Compound	Space group	System	Method	Remark	Work function [eV]
TiNbC	P3m1	(11-20) surface, 7.6 Å film	DFT-PBE	-	3.28
MoSSe	#186	two-dimensional (2D) nanosheet, 4L	PBE+D3(BJ)	doubtful	3.59